crystal & symmetry & case & theory & remark & conduction band minimum below the vacuum level [eV] \\
\hline
Ca2ZnO3 & Cmc21 & (100) surface, 11.2 Å film & hybrid DFT (HSE06) & - & 1.02 \\
(100)-oriented HfGeO$_{4}$ surface & P-42$_{1}$m & 9.2 Å thick & DFT (PBEsol) & - & 4.90 \\
YInSe$_{3}$ & R3m & free-standing 2D crystal, 1 ML & rev-vdW-DF2 & doubtful & 4.70 \\
KLiCu2Cl4 & I222 & (001) surface, 12.0 Å film & DFT (r2SCAN) & - & 2.67 \\